DFT results

r2SCAN on r2SCAN+rVV10 geometries run on bare C54-TiSi2(001), surface Ti atom (bonded to 7 Si, and to Cl and Al of the adsorbate; level with the adsorbate-free surface's top heavy atom) beside intact adsorbed AlCl3, coverage 0.64 per nm² (remark: the thin slab distorts; the surface is metastable, as it has a lower form; at best metastable, as a reacted form is lower; a bond of the surface opens) finished: Bader effective charge of titanium in the ground state = 1.27 e, Ti Bader charge (core-hole state, incl. hole charge) = 0.86 e
r2SCAN on r2SCAN+rVV10 geometries run on (111) surface of TiN with a full oxygen overlayer where the next nitrogen layer would lie and hydrogen on every third oxygen atom, surface Ti atom (bonded to 3 O, and to N of the adsorbate; 0.6 Å above the adsorbate-free surface's top heavy atom) beside intact adsorbed NH2, adsorbed at a surface density of 1.08 × 10¹⁴ per cm² (remark: an idealized termination; at best metastable, as a reacted form is lower; a bond of the surface opens) finished: Bader effective charge of titanium in the ground state = 2.16 e, Ti Bader charge (core-hole state, incl. hole charge) = 1.78 e
r2SCAN on r2SCAN+rVV10 geometries run on pristine (101) facet of anatase TiO2, surface Ti atom (bonded to 5 O, and to O of the adsorbate; 0.5 Å below the adsorbate-free surface's top heavy atom) beside the adsorbed product of the step MoO2Cl* → MoO2* + Cl* (earlier: MoO2Cl2 dissociates at its bond to Cl), adsorbed at a surface density of 0.86 × 10¹⁴ per cm² (remark: the product may have lower forms) finished: Bader effective charge of titanium in the ground state = 2.31 e, Ti Bader charge (core-hole state, incl. hole charge) = 2.11 e